At the rVV10 level, URh2Pb2 in #139 shows a V/N of 24 A^3/atom.
According to rVV10, W2TiS6 in #187 (remark: without LO-TO splitting) has a highest optical phonon frequency at Γ of 404 cm^-1.